Calculated properties

Crystal, Symmetry, Case, Functional, Remark, Result
CGaHf2, R-3m, under uniaxial strain of -1.5% in the [11-20] direction, MS-B86bl, -, density of states within about 0.2 eV of the Fermi level 0.272 states/eV per atom; mean Fermi velocity 6.486 10⁵ m/s
Al3VW2, P4/mmm, -, HSE06, doubtful: the cell isn't fully relaxed, density of states within about 0.2 eV of the Fermi level 0.783 states/eV per atom
AlAu2CaGa, I-4m2, at the lattice parameters of CaZn2GaAl, PBEsol+D3(BJ), -, density of states within about 0.2 eV of the Fermi level 0.432 states/eV per atom
alpha′-Ag3In, Pm-3m, -, SCAN, -, density of states within about 0.2 eV of the Fermi level 0.291 states/eV per atom; mean Fermi velocity 12.65 10⁵ m/s